Computed values

Pca21-phase HfO2 doped with 3.12% La and 3.12% Y (cation-site basis) and containing 1.56% compensating O vacancies (O-site basis), zero stress, single Hf30LaYO63 SQS, homogeneous polarization switching via Pbcm, O ions crossing the cation planes; HSE06 on r2SCAN+rVV10 geometries (remark: not checked against measurements); polarization switching barrier 181.3 meV per formula unit
zinc-blende GaAs (F-43m), Si on As's site next to Si on As's site, charge -1, spin 1/2, about C2v symmetry, nucleus: As with 4 Ga at 2.45 to 2.49 Å, 4.01 Å from the atom with the most spin, mean of 2 alike; r2SCAN on HSE06 geometries (remark: probably depends on the cell's size; the isotropic part lacks core polarization; in a test radical the isotropic part was over 25% off the all-electron value); Fermi contact hyperfine constant of ⁷⁵As 25.0 MHz; ⁷⁵As dipolar hyperfine coupling A_dip (A∥ = A_iso + 2A_dip) 18.0 MHz
bare monoclinic ZrO2(001) substrate, ordered monolayer of the alcohol C8H18O (R-OH → RO* + H*, R = octyl, H* on a surface anion), Γ = 2.48 molecules nm⁻², 2/cell; rev-vdW-DF2 (remark: not checked against measurements; the surface may rebuild to a lower form); SAM formation energy per molecule vs the unfunctionalized surface and gas-phase precursor (negative if exothermic) -2.53 eV; grafting energy per unit area from the vapour onto the ungrafted surface (negative = favourable) -6.3 eV/nm²
polar orthorhombic (Pca21) Hf0.5Zr0.5O2 with N on 3.12% of the anion sites and compensating vacancies on 1.56% of the O sites, (111) film at 0% biaxial strain, one quasi-random Hf16Zr16O61N2 cell, uniform polarization reversal through the tetragonal structure; HSE06 on r2SCAN+rVV10 geometries; computed Eg (at the transition state) 4.80 eV
Y2O3(111) (bixbyite, hydroxylated, 3.1 bridging OH/nm²), band of the symmetric Si-C stretch of CH3 bonded to Si (one mode per cell) at the reacting site after the step O-H* + SiMe3(NMe2) → O-SiMe3* + HNMe2, simulation cell of 1.9 nm²; r2SCAN+rVV10 (remark: the product may have lower forms); avg. bond length (stretching bonds) 1.880 angstrom; Cartesian interatomic force constant along the bond 13.9 eV/Å²
4H-SiC (P63mc), Cl on C's site, 4H polytype, hexagonal (h) C site, neutral, 1 unpaired electron; PBEsol (partly with r2SCAN force constants) + T-matrix (remark: not checked against measurements; leaves out scattering by the defect's spin or reorientation; from a small supercell, whose images affect the defect strongly); first (lowest) phonon-scattering resonance frequency, from phase shifts, whether sharp or broad 5.8 THz
amorphous HfO2 with an amorphous La2O3 overlayer, O atom (bonded to 4 La at 2.25 to 3.15 Å; 6.3 Å from the defect's centre; 4.9 Å into the amorphous La2O3 from the other interface) at an O vacancy (charge +2; 3.5 Å into the amorphous La2O3 from the interface) in a stack; HSE06 ΔSCF (remark: atoms' shifts narrowly missed their lab check; one small model of the interface; includes a wider rearrangement of the stack); ΔEB(O 1s) referenced to the average line position inside the a-La2O3 layer without the defect -0.03 eV
(0001) face of beta-Si3N4 carrying 6.0 NH2 sites and 6.0 NH sites per nm², band of the symmetric N-H stretch of weakly hydrogen-bonded NH2 bonded to Si (7 modes per cell) at the reacting site before the step N-H* + HfI4 → N-HfI3* + HI, simulation cell of 1.5 nm²; rev-vdW-DF2 (remark: not checked against measurements); infrared band strength per cell for out-of-plane polarisation 0.3 km/mol
interfacial Hf in the Cu(111)/Ta-TaN(0001) coincidence interface (Ta-terminated TaN, WC structure type), one solute atom per 0.66 nm², with TaN strained -0.6% and -0.6% to fit a 4:3 surface-cell match at 30° rotation; PBEsol (remark: not checked against measurements; an idealized interface, with no sites tried inside the TaN); E_seg,min (from a bulk Cu substitutional site, negative if bound) -0.09 eV
tetragonal HfSiO4 (I41/amd, No. 141), tungsten on the silicon site, using elemental reference phases for the atomic chemical potentials; r2SCAN with HSE06 band edges (remark: not checked against measurements); energy of defect formation with the Fermi level at the gap centre 5.55 eV; stable charge state q at midgap EF 1 e
a single Co adatom at an A step (with a square microfacet) of Rh(111); transition-state theory on r2SCAN+rVV10 with PBEsol's prefactor (remark: this method missed its lab check on barriers; the slab's magnetism may be an artefact); terrace diffusion hop rate per path at 25 °C 1.5e+10 s⁻¹; terrace diffusion hop rate per path at 100 °C 4.5e+10 s⁻¹; terrace diffusion hop rate per path at 250 °C 1.5e+11 s⁻¹
a shorted capacitor of polar (Pca21) Hf0.5Zr0.5O2 (001) between O-ended RuO2(100) electrodes, 8 cation planes thick, ordered alloy, rutile RuO2 strained to fit the film, abrupt single-domain model, polarization counted from cubic fluorite, with 1/2 O removed and 1/2 N added for each outermost cation at its top interface, polarized toward the top interface; PBEsol with a finer k-mesh on r2SCAN+rVV10 geometries (remark: the same calculation in HSE06 missed its lab check; an electrode reconstructed; the film became distorted at an interface); Φn (P pointing away from the interface) 3.30 eV; conduction-band offset from the electrode Fermi level (P toward the interface) 1.64 eV; hole barrier height for polarization directed away from the interface 0.74 eV; hole injection barrier at the electrode to which the polarization points 2.40 eV
SiH2Cl_ad on the Si termination of tetragonal MoSi2(112) already bearing F adatoms at an areal density of 16.9 nm⁻², A = 1.24 nm²; rev-vdW-DF2 (remark: this method missed its lab check on clean surfaces; the surface itself rearranges; the layer rearranges into a higher form than its reference, and a lower one may exist; an adsorbed state may be short-lived; the layer has a lower arrangement that the search missed; may include a further rebuilding of the surface); weakening of adsorption relative to the clean surface (positive if weaker) 1.64 eV
insertion channel of the gas-phase SiHCl + SiH(CH3)3 reaction leading to CH3SiH(CH3)SiHClCH3; transition-state theory with Eckart tunneling on ωB97M-V//ωB97X-D3(BJ) (remark: this method missed its lab check on rates; may be far slower at low pressure); log10 of the per-collision reaction probability at 100 °C in the high-pressure limit -16.1; log10 of the per-collision reaction probability at 200 °C in the high-pressure limit -13.9; log10 of the per-collision reaction probability at 300 °C in the high-pressure limit -12.5; log10 of the per-collision reaction probability at 400 °C in the high-pressure limit -11.4
In-Ga-Zn oxide (amorphous, 1:1:2 metal atomic ratio), Ga atom (bonded to 4 O; 3.70 Å from the defect) at an O vacancy with one H 4.8 Å away (charge -1; as H on metal; the missing O was bonded to 1 In and 2 Zn; the metals nearest to the vacant site are In at 1.4 Å, Zn at 2.0 Å, Zn at 2.5 Å, Zn at 3.1 Å and Zn at 3.3 Å); r2SCAN (remark: not checked against measurements; a learned potential made the glass; metals trap two of the electrons, and in HSE06 such forms are almost never as stable as charge +1; without the cell's charged background, about 0.2 eV higher per unit of positive charge; with the core hole its sign may differ); initial-state ΔBE(Ga 1s) vs. the Ga mean in the defect-free film -0.07 eV; initial-state Ga 1s core-level shift (CLS) from the same atom's binding energy in the pristine structure -0.06 eV
dimerized Si0.5Ge0.5(100)-(2×1) with all dimer atoms singly capped by hydrogen, etch step (*Ge)(*Si)Ge(OH)2 + H2O(g) → (*Ge)Ge(OH)3 + *SiH (H2O breaking the Ge-Si back bond; once the site has reacted with 1 H2O), the Ge whose 2.40 Å bond is severed, initially bonded to O (1.79, 1.80 Å), Si (2.40 Å) and Ge (2.44 Å), simulation cell of 1.22 nm²; r2SCAN+rVV10 (remark: one random arrangement of the alloy); Ge–O distance of the newly created bond at the product geometry 1.79 angstrom; Si–H distance of the newly created bond at the product geometry 1.49 angstrom